Simulation summary

- Ra$_{5}$Se$_{6}$Sr (C2/m): r2SCAN+rVV10 cell volume per atom 37.9 Å³ per atom